At the hybrid DFT (HSE06) level, Mo3 O8 Zn2 in #186 (remark: doubtful: it includes the strain energy of another functional's geometry) shows a formation enthalpy of -1.8 eV/atom. According to SCAN+rVV10, a neutral gallium-on-aluminum antisite (Ga<sub>Al</sub>) (site 1 of 2) in Al2 As5 Ga6 P3 in #6 (32-atom cell, from the pure elements) (remark: doubtful: it includes the strain energy of another functional's geometry) has a formation energy of 0.5 eV. At the DFT (r2SCAN) level, manganese-site titanium (Ti<sub>Mn</sub>) in Heusler MnCo<sub>2</sub>Ge (1 in 8) shows an average DOS within approximately ±0.4 eV of the Fermi level of 0.326 states/eV per atom, a spin polarization P close to the Fermi level of 63.15 %, a total spin magnetic moment of the cell of 37.07 Bohr magnetons and a max. atomic spin moment m<sub>s</sub> of 3.321 Bohr magnetons. At the DFT (PBEsol) level, a slab cut parallel to the (111) plane of molybdenum dioxide (about 8 Å thick) shows a valence band maximum below the vacuum level of 4.7 eV.